Calculated properties

Compound  Symmetry  System  Theory  Electron affinity [eV]
Hg2ZnSe3 (11-20) surface  P3m1, No. 156  t_film = 10.5 Å  HSE06 hybrid DFT  4.50
InAl2NAs2 (11-20) surface  P3m1, No. 156  t_film = 9.6 Å  TASK  3.95
Cd6S2Se3Te (10-10) surface  P31m, No. 157  t_film = 6.4 Å  HSE12s  3.62
Li2NiO2  P-3m1  (0001) surface, 14.8 Å film  PBEsol+U  0.35